Within PBEsol, rhombohedral LaFeO₃ (-3% uniaxial strain along [0001], other dimensions held) is found to have a computed energy gap of 0.00 eV.